AlEt3 adsorbed on bare W(110) (adsorbed as the whole molecule, 0.88 per square nanometre) was studied in vdW-DF2 (remark: at best metastable, as a reacted form is lower in r2SCAN+rVV10), where its shortest bond from adsorbate Al to surface W equals 2.79 Å.